optB88-vdW//rev-vdW-DF2 run on dissociation of adsorbed SiF3I into adsorbed SiF3 and I on the Co/Si-terminated CoSi(100) surface (remark: not checked against measurements) finished: surface reaction energy ΔE, each adsorbate in its own cell = -1.31 eV